Formula	Symmetry	System	Method	Surface energy per unit area [J/m2]
trigonal Al2Mg (10-11) surface	P-3m1	7.6 Å film	EAM (force field)	0.70